{"formula": "YCo3H2", "sg": "#166", "xc": "r²SCAN", "mean Bader charge on yttrium atoms [e]": 1.70, "mean Bader charge on cobalt atoms [e]": -0.24, "mean Bader charge on hydrogen atoms [e]": -0.49}
{"formula": "La3RhPd2Sn3", "sg": "P-62m", "xc": "r²SCAN", "mean Bader charge on lanthanum atoms [e]": 1.45, "mean Bader charge on rhodium atoms [e]": -1.06, "mean Bader charge on palladium atoms [e]": -1.20, "mean Bader charge on tin atoms [e]": -0.30}
{"formula": "Cs3PrTb2S6", "sg": "#12", "xc": "r²SCAN+rVV10", "mean Bader charge on cesium atoms [e]": 0.79, "mean Bader charge on praseodymium atoms [e]": 1.97, "mean Bader charge on terbium atoms [e]": 1.97, "mean Bader charge on sulfur atoms [e]": -1.38}
{"formula": "Ba6PtAgAu2", "sg": "#146", "xc": "r²SCAN", "mean Bader charge on barium atoms [e]": 1.04, "mean Bader charge on platinum atoms [e]": -1.87, "mean Bader charge on silver atoms [e]": -1.32, "mean Bader charge on gold atoms [e]": -1.54}
{"formula": "Sc3Au2Zn4", "sg": "#12", "xc": "r²SCAN", "mean Bader charge on scandium atoms [e]": 1.59, "mean Bader charge on gold atoms [e]": -1.62, "mean Bader charge on zinc atoms [e]": -0.38}
{"formula": "MgMnPt2", "sg": "#123", "xc": "r²SCAN", "mean Bader charge on magnesium atoms [e]": 1.63, "mean Bader charge on manganese atoms [e]": 0.91, "mean Bader charge on platinum atoms [e]": -1.27}
{"formula": "Zr2Rh6B", "sg": "Fm-3m", "xc": "r²SCAN", "mean Bader charge on zirconium atoms [e]": 1.80, "mean Bader charge on rhodium atoms [e]": -0.63, "mean Bader charge on boron atoms [e]": 0.17}
{"formula": "MgAl2O4", "sg": "Imma", "xc": "r²SCAN", "mean Bader charge on magnesium atoms [e]": 1.75, "mean Bader charge on aluminum atoms [e]": 2.57, "mean Bader charge on oxygen atoms [e]": -1.72}
{"formula": "TiAlSi", "sg": "Cmcm", "xc": "r²SCAN", "mean Bader charge on titanium atoms [e]": 1.10, "mean Bader charge on aluminum atoms [e]": 0.00, "mean Bader charge on silicon atoms [e]": -1.10}
{"formula": "C10H7Cl2NO", "sg": "#2", "xc": "r²SCAN+rVV10", "mean Bader charge on carbon atoms [e]": 0.24, "mean Bader charge on hydrogen atoms [e]": 0.08, "mean Bader charge on oxygen atoms [e]": -1.16, "mean Bader charge on nitrogen atoms [e]": -1.30, "mean Bader charge on chlorine atoms [e]": -0.24}
{"formula": "Cs2NaInP2", "sg": "Ibam", "xc": "r²SCAN+rVV10", "mean Bader charge on cesium atoms [e]": 0.70, "mean Bader charge on sodium atoms [e]": 0.80, "mean Bader charge on indium atoms [e]": 0.78, "mean Bader charge on phosphorus atoms [e]": -1.49}
{"formula": "Cu5Au6Ge", "sg": "Cmmm", "xc": "r²SCAN", "mean Bader charge on copper atoms [e]": 0.37, "mean Bader charge on gold atoms [e]": -0.39, "mean Bader charge on germanium atoms [e]": 0.46}